DFT results

Ga at the Σ7 (321)[-111] symmetric tilt grain boundary in bcc Mo, area per solute atom of 0.93 nm² | r2SCAN (remark: this method missed its lab check) | segregation energy from a substitutional site in bulk Mo (negative if bound) (most stable site): -0.70 eV
P at the coincidence interface of Mo(110) with N-terminated WC-type TaN(0001), substituting on the most open Mo site, one solute atom per 1.05 nm², matched at 15:14 surface cells, rotated by 0.4°, TaN strained by 1.4% and -0.7% | r2SCAN (remark: not checked against measurements; an idealized interface, with no sites tried inside the TaN) | segregation energy from a substitutional site in bulk Mo (negative if bound): -0.41 eV
Ni at the Mo(110)/TiN(001) coincidence interface, solute on an Mo site 1.0 Å from the interface, one per 0.84 nm², 12:10 cell match, 26.2° rotation, TiN strain -1.9% and -4.1% | r2SCAN (remark: not checked against measurements; an idealized interface, with no sites tried inside the TiN) | segregation energy from a substitutional site in bulk Mo (negative if bound): -0.83 eV
Ag at the coincidence interface of Mo(110) with N-terminated wurtzite AlN(000-1), one solute atom per 0.84 nm², matched at 6:5 surface cells, rotated by 19.5°, AlN strained by 1.4% and -0.6% | r2SCAN (remark: not checked against measurements; an idealized interface, with no sites tried inside the AlN) | segregation energy from a substitutional site in bulk Mo (negative if bound) (most stable site): -1.18 eV
Zn segregated to the coincidence interface between Mo(110) and body-centered cubic Ta(110), A = 0.63 nm² per solute, coincidence lattice of 9:8 surface meshes, azimuthal rotation 19.5°, Ta strained by 1.1% and 1.1% | PBEsol (remark: not checked against measurements; an idealized interface, with no sites tried inside the Ta; an atom of the conductor has entered the other material) | segregation energy from a substitutional site in bulk Mo (negative if bound) (most stable site): -0.32 eV